PET-OMAD-S (machine-learned potential) gives Sr2CaMgZn2N4 in Amm2 a highest zone-center phonon frequency of the computed cell of 713.6 cm-1.
HSE06 gives Cd3Ga3Sb3SeS2 in Cm a highest zone-center phonon frequency of the computed cell of 302.0 cm-1 and an excess enthalpy over a mechanical mixture of R3m CdGaSbSe and R3m CdGaSbS of -0.036 meV/atom.